Computed values

1. C4HfSi2W (space group P3m1), substitutional In impurity at the Si site (InSi) (site 1 of 2), sublattice concentration 1/8: r2SCAN D(E) averaged from about 0.4 eV below to about 0.4 eV above EF 0.322 states/eV per atom
2. Ga5InSr5 (space group P-6m2), neutral vacant Ga site (VGa) (4-fold site), 33-site supercell: r2SCAN D(E) averaged from about 0.4 eV below to about 0.4 eV above EF 0.509 states/eV per atom